DFT results

## BiZnCsF$_{6}$ (space group P312, #149), -0.5% biaxial strain in the (10-10) plane
MACE-MPA-0 (machine-learned potential) results
energy relative to the unstrained structure: 0.100 meV/atom
mean in-plane stress (negative in compression): -0.142 GPa

## Mg6GeO8 (space group Fm-3m)
DFT-PBEsol results
single-crystal elastic constant C44: 121.2 GPa
ν$_{VRH}$: 0.205
polycrystalline longitudinal sound velocity: 8.598 km/s
polycrystalline transverse sound velocity: 5.235 km/s
elastic-constant Debye temperature T$_{D}$: 802.4 K